Simulation summary

TiN(100) with each replaced N exchanged for 3 Cl, 2.8 per nm², starting from the bare surface, recoil ejection of TiCl2 from the surface, 11.29 eV recoil along the outward surface normal applied to TiCl₂ as a unit, bridging ligands included, 3 Ti-N and 5 Cl-Ti surface bonds, Ti 2.69 Å beneath the topmost atom, 0.71 nm² supercell, T = 0 K, single MD trajectory / r²SCAN molecular dynamics / F_restoring on TiCl₂ at t = 133.52 fs 0.61 eV/Å / F_restoring on TiCl₂ at t = 161.01 fs 0.87 eV/Å / F_restoring on TiCl₂ at t = 191.89 fs 0.75 eV/Å / F_restoring on TiCl₂ at t = 227.66 fs 0.69 eV/Å / F_restoring on TiCl₂ at t = 269.77 fs 0.65 eV/Å / F_restoring on TiCl₂ at t = 320.02 fs 0.20 eV/Å
monoclinic Ga₂O₃, Al dopant on a Ga site next to a Mg dopant on a Ga site (Al(Ga)–Mg(Ga)), charge 0, spin 1/2, on the Ga site with 6 O at a mean 2.00 Å and the Ga site with 6 O at a mean 2.00 Å, about C1 symmetry, nucleus: Ga with 4 O at 1.81 to 1.86 Å, 3.23 Å from the atom with the most spin / HSE06 / e²qQ/h for ⁶⁹Ga 17.3 MHz / EFG asymmetry parameter η 0.25 / integrated spin magnetization in the atom's Voronoi volume -0.002 electrons / net p-electron spin within the atom's projector augmented-wave sphere -0.001 electrons
SrNbO₃/t-PbTiO₃ (P4mm)/SrNbO₃ (001) junction with NbO₂-terminated electrodes at zero bias (short circuit), 17 cation planes thick, ending in PbO, cubic perovskite SrNbO3 strained to fit the film, started as one domain, polarity named as it started / r²SCAN+rVV10 (remark: not checked against measurements; the film split into two opposed domains, so its polarization and field are only means; the relaxation didn't fully converge; sensitive to the k-mesh; sensitive to spin; carriers spilled into the film in r2SCAN+rVV10, so barriers and fields reflect a pinned band edge, not the interface; rough, as the potential in the film isn't linear) / electric displacement field at the center of the film 23.3 μC/cm2
amorphous InGaZnO4 with 6.9 OH per nm², band of the Ga-O stretch of OH bonded to Ga and Hf (mixed with the Hf-O stretch of OH bonded to Ga and Hf; one mode per cell) at the reacting site after the step O-HfCl3* + H2O → O-HfCl2(OH)* + HCl (earlier: HfCl4 binds at O-H and loses Cl as HCl), 1.2 nm² cell / PBEsol (remark: one small patch, and a learned potential made the glass; other bonds also changed, which the equation doesn't show; the product may have lower forms) / ⟨d⟩ of the stretching bonds 1.970 Å